DFT results

Compound  Space group  Method  R2SCAN gap without the coupling [eV]
C12H7CuF5N  P-1  DFT-r2SCAN  2.17
trigonal KMoNbO6  P3, no. 143  DFT-r2SCAN  3.66
Na2PtO3  Fddd  DFT-r2SCAN  1.98
rhombohedral C3In2N6  R-3c, no. 167  DFT-r2SCAN  2.63